Computed values

At the r2SCAN level, one additional Cl atom incorporated in an amorphous Ta2N matrix (in one cell, at the highest saddle of the easiest endless path, with nearby atoms Ta 2.34, Ta 2.38, Ta 2.46, Ta 2.48, Ta 2.57, N 2.68, Ta 2.77, Ta 2.89 Å away, without zero-point energy) (remark: not checked against measurements; a most stable site has a host atom moved to another place, and a lower one may have been missed; for H in metallic glasses such barriers are mostly above the measured ones; a learned potential made the glass) shows an activation barrier for diffusion of 3.86 eV.
According to r2SCAN, one additional O atom incorporated in an amorphous TiSi matrix (in one cell, at the highest saddle of the easiest endless path, with nearby atoms Si 1.70, Ti 2.05, Ti 2.21, Ti 2.44 Å away, without zero-point energy) (remark: not checked against measurements; a most stable site has a host atom moved to another place, and a lower one may have been missed; for H in metallic glasses such barriers are mostly above the measured ones; a learned potential made the glass) has an activation barrier for diffusion of 2.17 eV.